DFT results

At the DFT (r2SCAN) level, LuZnPO (space group R-3m) shows a volume of 15.7 Å³ per atom. According to HSE12, orthorhombic BiSbIn₂O₆ (space group Pmn2₁, orthorhombic) has a volume of 13.5 Å³ per atom. At the MACE-MPA-0 (machine-learned potential) level, tetragonal Ba₂CrNbS₄O₂ (space group I4/mmm, tetragonal) (remark: not the ground state) shows a highest zone-centre vibration of the computed cell of 649.4 cm⁻¹. At the PET-MAD-S 1.6 (machine-learned potential) level, orthorhombic IrAl₇ (space group Cmmm, orthorhombic) shows a lowest optical phonon at the zone centre (negative if imaginary) of 91.34 cm⁻¹. At the PBEsol on HSE06 bands with spin–orbit coupling level, cubic AlSb (space group F4̄3m, cubic) (-1% biaxial strain in the (111) plane) shows an electron mobility at 300 K (mean over directions) of 306.3 cm²/(V s), an electron mobility at 300 K (in the strained plane, on average) of 261.4 cm²/(V s), an electron mobility at 300 K (normal to the strained plane) of 396.1 cm²/(V s), a hole mobility at 300 K (mean over directions) of 846.5 cm²/(V s), a hole mobility at 300 K (in the strained plane, on average) of 1110 cm²/(V s) and a hole mobility at 300 K (normal to the strained plane) of 320.3 cm²/(V s). Experiment gives unstrained AlSb (ZnS type, F-43m) an electron mobility of 200 cm²/(V s) and a hole mobility of 420 cm²/(V s). According to DFT (r2SCAN), wurtzite MgSe (space group P6₃mc, hexagonal) has a lowest optical phonon at the zone centre (negative if imaginary) of 60.33 cm⁻¹, a mean electronic relative permittivity of 4.235, a long-wavelength refractive index (mean over directions) of 2.058 and a birefringence (extraordinary less ordinary index) of 0.023. In the lab, MgSe (phase not stated) shows a refractive index of 2.48 (at 589 nm). In the lab, MgSe (rock-salt, Fm-3m) shows an electronic permittivity of 5.95. At the r2SCAN+D3(BJ)-ATM level, orthorhombic ordered BaMgSe₀.₅S₁.₅ (space group Pmm2, orthorhombic) shows a lowest optical phonon at the zone centre (negative if imaginary) of 50.04 cm⁻¹, a mean electronic relative permittivity of 4.742 and a long-wavelength refractive index (mean over directions) of 2.178. At the DFT-PBEsol level, rhombohedral Al₇NP₃As₃ (space group R3m, rhombohedral) shows a shear modulus (Hill average) of 24.97 GPa, a Young's modulus (Hill average) of 68.21 GPa, an elastic constant C11 of 110.8 GPa, an elastic constant C12 of 87.93 GPa and an elastic constant C13 of 48.14 GPa. According to OFR2, tetragonal HfMoNb₂Ge₂ (space group I4mm, tetragonal) (remark: doubtful: it includes the strain energy of another functional's geometry) has a formation energy of -0.34 eV per atom. At the DFT-PBEsol level, cubic Ca₂ScNbO₆ (space group Fm3̄m, cubic) shows a lowest optical phonon at the zone centre (negative if imaginary) of -230.4 cm⁻¹, a mean electronic relative permittivity of 5.023, a long-wavelength refractive index (mean over directions) of 2.241 and a birefringence (extraordinary less ordinary index) of 0.000. At the HISS level, tetragonal FeAs₂ (space group I4/mcm, tetragonal) shows a lowest optical phonon at the zone centre (negative if imaginary) of -101.4 cm⁻¹. At the DFT (r2SCAN) level, YSc5AlN7 (space group R3m) (-3% uniaxial strain along [1-100]) shows a calculated smallest direct gap of 1.196 eV. According to DFT (r2SCAN), tetragonal ordered Ta₀.₅Nb₀.₅Pt₂Al₃ (space group I4/mmm, tetragonal) has a density of states within about 0.4 eV of the Fermi level of 0.319 states/eV per atom. At the DFT-PBEsol level, hexagonal Ti₂RhPtSi₂ (space group P6̄m2, hexagonal) shows an elastic constant C33 of 237.9 GPa, an elastic constant C44 of 40.08 GPa, a Poisson's ratio (Hill average) of 0.360, a longitudinal speed of sound in a polycrystal of 5.665 km/s, a transverse speed of sound in a polycrystal of 2.646 km/s and an elastic Debye temperature of 367.8 K. According to hybrid DFT (HSE06), tetragonal TaVMoRu (space group P4mm, tetragonal) (+0.5% biaxial strain in the (100) plane) has a volume of 15.0 Å³ per atom. According to PBEsol+U, Ca2MgAsClI2 (space group Pm) (remark: doubtful) has a hole mass (harmonic mean over directions) of 1.008 m_e.